We ran HSE06 on Ca$_{4}$Hf$_{3}$Te$_{12}$Zr (P-1, no. 2) (remark: doubtful: it includes the strain energy of another functional's geometry) and found that its energy of mixing from CaHfTe3 and CaZrTe3 in the Pnma structure is -0.164 meV/atom.